Computed values

We ran HSE06 on intermetallic V5Mo (space group P-3m1, #164) and found that its computed band gap is 0.00 eV.